Co1 Cr2 S3 Se1 (space group #44)
functional: r²SCAN
effective hole mass parallel to a: 0.49 m₀
hole eff. mass (b direction): 0.90 m₀
hole eff. mass (c direction): 1.0 m₀

H3 Li4 N3 Zn1 (space group #44)
functional: r²SCAN
effective hole mass parallel to a: 0.35 m₀
hole eff. mass (c direction): 1.3 m₀
hole eff. mass (b direction): 4.6 m₀